Calculated properties

Formula  Space group  Method  Calculated energy gap [eV]
trigonal HfSn₂S₃Se₃  P3m1  optB86b-vdW  0.60